At the hybrid DFT (HSE06) level, Sc3N2 (R-3m) shows a computed band gap of 0.00 eV.

According to hybrid DFT (HSE06), LiCrSi2O6 (C2/c) has a computed minimum direct energy gap of 5.32 eV, a theoretical density of 3.43 g/cc and an energy above the convex hull of competing phases of 5 meV/atom.